Q: What does HSE03 give for Ag2Al5Cu2Rh (space group Cm)?
A: The near-Fermi-level density of states (DOS, window half-width ≈ 0.2 eV) is 0.235 states/eV per atom.

Q: What does optB86b-vdW give for MoP2 (space group C2/m) (remark: doubtful: it includes the strain energy of another functional's geometry)?
A: The ΔE (vs. Cmc21 phase) is 28.41 meV atom⁻¹.

Q: What does HSE06 give for In3Pu (space group P4/mmm) (under biaxial strain of +0.8% in the (001) plane) (remark: not the ground state)?
A: The computed E_g is 0.00 eV.

Q: What does PBEsol give for BGa5InP7 (space group R3m)?
A: The mean atomic volume is 19.6 Å³/atom.

Q: What does HSE06 give for C3N2Ti6 (space group C2/m) (under biaxial strain of -2% in the (010) plane)?
A: The computed E_g is 0.00 eV.

Q: What does PBEsol+DMFT give for Co5Pd3 (space group R3m)?
A: The long-time d-shell moment in the paramagnet (maximum over sites) is 1.815 Bohr magnetons and the largest instantaneous d-shell moment m_inst is 1.964 Bohr magnetons.

Task: estimate the r2SCAN result for Ga3Al2N4Sb (space group Cm).
Answer: near-Fermi-level density of states (DOS, window half-width ≈ 0.2 eV) 0.129 states/eV per atom

Q: What does AM05 give for Al6CuNi2Pt3 (space group Cmmm)?
A: The near-Fermi-level density of states (DOS, window half-width ≈ 0.4 eV) is 0.349 states/eV per atom.